Calculated properties

We ran optB88-vdW//rev-vdW-DF2 on NH3 adsorbate on Ru(10-15) predosed with 1.2 dmpd per square nanometre (1.69 nm² cell, dmpd: 2,4-dimethylpentadienyl) (remark: the same calculation in rev-vdW-DF2 missed its lab check on clean surfaces; the clean surface's cell may differ in width) and found that its change in adsorption energy from the clean surface (positive if weaker) is 0.13 eV.